DFT results

Task: estimate the r2SCAN + T-matrix and Boltzmann transport result for Cd on a lattice site (Cd$_{\mathrm{C}}$) in cubic diamond (carbon) (charge -2, no free-carrier scattering) (remark: this method missed its lab check on dopants that give free carriers).
Answer: lattice thermal conductivity at 300 K (1e17 defects/cm³) 2310 W/(m K), lattice thermal conductivity at 300 K (1e18 defects/cm³) 2140 W/(m K), lattice thermal conductivity at 300 K (1e19 defects/cm³) 1440 W/(m K) and lattice thermal conductivity at 300 K (1e20 defects/cm³) 454 W/(m K)